DFT results

BiLi<sub>2</sub>NbO<sub>6</sub> [R-3, No. 148], 1/1 superlattice / GGA-PBE / m<sub>h</sub>* (harmonic average over directions) 2.246 m_0
sinoite (N<sub>2</sub>OSi<sub>2</sub>) / LDA / m<sub>h</sub>* (harmonic average over directions) 2.459 m_0
BrClPb [Cmmm, No. 65], 1/1 superlattice / GGA-PBEsol / m<sub>h</sub>* (harmonic average over directions) 0.969 m_0
HgMgSe<sub>2</sub> [P6<sub>3</sub>mc, No. 186] / GGA-PBEsol (remark: doubtful: the gap is so narrow that the bands may be inverted) / m<sub>h</sub>* (harmonic average over directions) 0.095 m_0
HfCl4 [P2/c] / PBE+D3(BJ) (remark: doubtful) / m<sub>h</sub>* (harmonic average over directions) 1.781 m_0
orthorhombic S<sub>2</sub>Si / r2SCAN+rVV10 / m<sub>h</sub>* (harmonic average over directions) 1.541 m_0
AgLiO<sub>2</sub>Pd [Imm2, No. 44] / GGA-PBE / m<sub>h</sub>* (harmonic average over directions) 0.790 m_0
MgZnSe2 [Pmc21], 1 + 1 superlattice / GGA-PBEsol / m<sub>h</sub>* (harmonic average over directions) 0.378 m_0